Crystal & Symmetry & System & Theory & Computed band gap [eV] \\
\hline
alpha-Zn2V2O7 & C2/c & +3% biaxial strain in the (001) plane & HSE06 hybrid DFT & 4.1 \\